First-principles data

formula  symmetry  functional  result
BaCo₂Ge₂  Fddd  r2SCAN meta-GGA  average QTAIM charge of Ba 1.27 e; average QTAIM charge of Co -0.22 e; average QTAIM charge of Ge -0.41 e
K2MgHgF6  Fm-3m  r2SCAN meta-GGA  average QTAIM charge of K 0.91 e; average QTAIM charge of Mg 1.79 e; average QTAIM charge of Hg 1.33 e; average QTAIM charge of F -0.82 e
K2ZrSi3O9  P63/m  r2SCAN meta-GGA  average QTAIM charge of K 0.89 e; average QTAIM charge of Zr 2.79 e; average QTAIM charge of Si 3.33 e; average QTAIM charge of O -1.62 e
Sr3Au4Zn2In2  P-3m1  r2SCAN meta-GGA  average QTAIM charge of Sr 1.42 e; average QTAIM charge of Au -1.25 e; average QTAIM charge of Zn -0.07 e; average QTAIM charge of In 0.44 e
CaCo₃Rh₃As₄  P-6m2  r2SCAN meta-GGA  average QTAIM charge of Ca 1.36 e; average QTAIM charge of Co 0.21 e; average QTAIM charge of Rh -0.20 e; average QTAIM charge of As -0.34 e
Rb₄PoO₅  P-1  r2SCAN meta-GGA  average QTAIM charge of Rb 0.84 e; average QTAIM charge of Po 2.85 e; average QTAIM charge of O -1.24 e
C₂₈H₂₆Cl₆N₄Pt  P-1  r2SCAN+rVV10  average QTAIM charge of N -1.33 e; average QTAIM charge of H 0.12 e; average QTAIM charge of Pt 1.09 e; average QTAIM charge of C 0.14 e; average QTAIM charge of Cl -0.46 e
TaRhIr₂  P4/mmm  r2SCAN meta-GGA  average QTAIM charge of Ta 1.74 e; average QTAIM charge of Rh -0.34 e; average QTAIM charge of Ir -0.70 e
K₇Au₅O₂  Immm  r2SCAN meta-GGA  average QTAIM charge of K 0.79 e; average QTAIM charge of Au -0.61 e; average QTAIM charge of O -1.24 e
C₂₂H₂₃ClN₂O₃  P1  r2SCAN+rVV10  average QTAIM charge of C 0.23 e; average QTAIM charge of H 0.04 e; average QTAIM charge of O -1.13 e; average QTAIM charge of N -1.18 e; average QTAIM charge of Cl -0.22 e
LaNbGe  P4/nmm  r2SCAN meta-GGA  average QTAIM charge of La 1.14 e; average QTAIM charge of Nb 0.49 e; average QTAIM charge of Ge -1.62 e
Ce₄Si₃S₁₂  R3c  r2SCAN meta-GGA  average QTAIM charge of Ce 1.95 e; average QTAIM charge of Si 2.71 e; average QTAIM charge of S -1.33 e
Sn5O2(PO4)2  P-1  r2SCAN meta-GGA  average QTAIM charge of Sn 1.44 e; average QTAIM charge of P 3.87 e; average QTAIM charge of O -1.49 e
Y2ScTe3  Immm  r2SCAN+rVV10  average QTAIM charge of Y 1.62 e; average QTAIM charge of Sc 1.50 e; average QTAIM charge of Te -1.58 e
ScCo₄Zn  F-43m  r2SCAN meta-GGA  average QTAIM charge of Sc 1.53 e; average QTAIM charge of Co -0.40 e; average QTAIM charge of Zn 0.07 e
Bi8Se3  R-3m  r2SCAN+rVV10  average QTAIM charge of Bi 0.29 e; average QTAIM charge of Se -0.78 e
ordered PtCd₀.₅Zn₀.₅  P4/mmm  r2SCAN meta-GGA  average QTAIM charge of Pt -0.63 e; average QTAIM charge of Cd 0.58 e; average QTAIM charge of Zn 0.68 e
AgNO₂  Imm2  r2SCAN+rVV10  average QTAIM charge of Ag 0.72 e; average QTAIM charge of N 0.47 e; average QTAIM charge of O -0.59 e
Mg₄Ag₃Al  P4/mmm  r2SCAN meta-GGA  average QTAIM charge of Mg 1.55 e; average QTAIM charge of Ag -1.60 e; average QTAIM charge of Al -1.40 e
Ni₄Al₃Si  P4/mmm  r2SCAN meta-GGA  average QTAIM charge of Ni -1.50 e; average QTAIM charge of Al 1.88 e; average QTAIM charge of Si 0.35 e
C₇H₈N₂O  P2₁  r2SCAN+rVV10  average QTAIM charge of C 0.32 e; average QTAIM charge of H 0.21 e; average QTAIM charge of O -1.30 e; average QTAIM charge of N -1.33 e
Sr2Pd3AgSn4  P-4m2  r2SCAN meta-GGA  average QTAIM charge of Sr 1.42 e; average QTAIM charge of Pd -0.91 e; average QTAIM charge of Ag -0.48 e; average QTAIM charge of Sn 0.09 e
La₆Sn₂AsSe₃  C2/m  r2SCAN+rVV10  average QTAIM charge of La 1.58 e; average QTAIM charge of Sn -1.73 e; average QTAIM charge of As -1.76 e; average QTAIM charge of Se -1.41 e
CaCu3MnRu3O12  R-3  r2SCAN+U  average QTAIM charge of Ca 1.62 e; average QTAIM charge of Cu 1.21 e; average QTAIM charge of Mn 1.82 e; average QTAIM charge of Ru 1.94 e; average QTAIM charge of O -1.07 e